DFT results

## barium gallium telluride BaGa2Te4 in No. 66, temperature: 300, grain: 50
Boltzmann equation in PET-MAD, on a structure that the potential relaxed and DFT didn't results
mean lattice thermal conductivity at 300 K by the Boltzmann equation in a learned potential: 1.56 W/(m K)
lattice thermal conductivity in its best direction at 300 K by the Boltzmann equation in a learned potential: 2.28 W/(m K)
lattice thermal conductivity in its worst direction at 300 K by the Boltzmann equation in a learned potential: 1.12 W/(m K)
ratio of the best direction's lattice thermal conductivity to the worst's at 300 K by the Boltzmann equation in a learned potential: 2.04
mean lattice thermal conductivity with one isotope of each element at 300 K by the Boltzmann equation in a learned potential: 1.58 W/(m K)
mean width of the phonons, as a share of their frequency, at 300 K by the Boltzmann equation in a learned potential: 1.5 %